Compound, Symmetry, Case, Method, Remark, Result
SiGe, "P3m1, No. 156", uniaxially strained by -0.75% along [0001], Tersoff (force field), -, strain energy 0.596 meV atom⁻¹; σ_uniaxial (tensile > 0) -1.213 GPa
Bi3InS3Se3, "R3m, No. 160", (001) in-plane biaxial strain of -2%, PET-MAD-S 1.6+D3(BJ) (machine-learned potential), -, strain energy 6.359 meV atom⁻¹; average in-plane stress (tensile positive) -1.970 GPa
AlPS2Te2, "C2, No. 5", (001) in-plane biaxial strain of +1.5%, PBE+D3(BJ), -, strain energy 0.462 meV atom⁻¹; average in-plane stress (tensile positive) 0.183 GPa
MgZnSn2O6, R3, +2.4% biaxial strain in the (0001) plane, PBEsol, doubtful, strain energy 13.42 meV atom⁻¹
In4S3Se3, "R32, No. 155", (10-10) in-plane biaxial strain of -1.2%, PBE, -, strain energy 1.830 meV atom⁻¹; average in-plane stress (tensile positive) -0.993 GPa
Ga6AlN7, C2/m, +0.5% biaxial strain in the (100) plane, SevenNet-l3i5 (machine-learned potential), -, strain energy 0.346 meV atom⁻¹; average in-plane stress (tensile positive) 1.119 GPa
TiRu3Al6, Amm2, +2% biaxial strain in the (010) plane, PET-MAD-S 1.6 (machine-learned potential), -, strain energy 10.62 meV atom⁻¹; average in-plane stress (tensile positive) 5.756 GPa
In3GaP2As2, "P-4m2, No. 115", strained +4.5% in shear between [100] and [001], PET-MAD-S 1.6 (machine-learned potential), -, strain energy 6.810 meV atom⁻¹; stress in shear 1.901 GPa